Simulation summary

With HISS, we obtain for interstitial H near the interface of nitrided SiO2 on the polar faces of 4H-SiC (1.1 Å into the amorphous SiO2 from interface 1, the Si face, (0001), of 4H-SiC against nitrided SiO2, bonded to 1 C at charge +2, bonded to 1 Si at charge -1) (remark: one site in one model; shallow levels aren't counted; includes a wider rearrangement of the stack) a most stable defect charge state at the valence-band edge of 4H-SiC of 2 e and a stable charge state at the CBM of 4H-SiC of -1 e.